Simulation summary

1. Ru2ZrAl (space group Fm-3m): HSE06 computed electronic band gap 0.00 eV
2. ZnNi₄O₈ (space group R-3m): HSE06 maximum atomic magnetic moment μ_max 1.70 μB, magnetisation μ_0M 0.00 T, energy change from FM to the most stable non-FM ordering -8 meV per magnetic atom
3. ScTiTaOs₄Al(201) surface (space group P4/mmm): PBEsol E_surf 3.20 J/m2
4. Ra₂Ba₂O(O₂)₃ (space group Cmmm): r²SCAN+rVV10 calculated density 6.82 g/cm3, energy relative to the most stable decomposition products 53 meV per atom, cohesive energy E_c 4.69 eV atom⁻¹
5. Bi4As2S3 (space group P-3m1): r²SCAN+rVV10 magnetic moment per atom 0.00 μ_B/atom
6. Sc₄Cr₅MoO₂₄ (space group Cmm2): r²SCAN+rVV10 atomic volume 13.4 Å3/atom
7. Ge5As2Te8 (space group P-3m1): r²SCAN+rVV10 atomic volume 26.8 Å3/atom
8. Rb₂Cu₂TeS (space group Pmma): HSE06+D3 magnetic moment per atom 0.00 μ_B/atom
9. NiVTcO₇ (space group P-3): r²SCAN+U+rVV10 computed electronic band gap 2.29 eV
10. Ti2RuPd2 (space group I4/mmm), (001) surface: r²SCAN electron work function 4.62 eV
11. potassium beta-alumina (KAl₁₁O₁₇): HSE06 computed electronic band gap 6.73 eV
12. RuSi (space group Pnma): PBEsol bulk modulus B 242 GPa
13. AgSc₃S₄Cl₂ (space group C2/m): r²SCAN E_f -1.94 eV atom⁻¹
14. Sr₂FeScO₅ (space group P2₁/c): r²SCAN+U atomic volume 14.2 Å3/atom
15. Ho₂GeO₅ (space group P2₁/c): r²SCAN atomic volume 13.2 Å3/atom
16. LiNiSn(11-20) surface (space group P6₃/mmc): r²SCAN (remark: on (11−20), next to Ni) energy barrier for H₂ dissociation from the molecularly adsorbed state (r²SCAN) 0.04 eV
17. Mo11N16 (space group R-3m), (0001) surface, slab: large: learned potential, on a structure that it relaxed and DFT didn't MLIP adsorption energy of F (MLIP-relaxed structure, no DFT relaxation) 1.13 eV
18. AlRuO₃ (space group R32): r²SCAN atomic volume 9.5 Å3/atom
19. Cu₂CdGeTe₂S₂ (space group C2): HSE06 computed smallest valence-to-conduction band separation at the same k-point 1.04 eV, bandgap calculated with spin–orbit coupling (SOC) 0.96 eV
20. Ti₅MoSn₃ (space group P6₃/mcm), neutral Mo vacancy, at the Mo-rich extreme: r²SCAN formation energy E_f 0.32 eV
21. SrCoGe₂ (space group Cmcm): r²SCAN magnetic moment per atom 0.00 μ_B/atom
22. Ti25Mo5N29 (space group P4): r²SCAN magnetic moment per atom 0.00 μ_B/atom
23. WFe42Si13As2 (space group I4mm): r²SCAN atomic volume 11.5 Å3/atom
24. BaPbS₂(001) surface (space group P2₁/c): r²SCAN E_surf 0.31 J/m2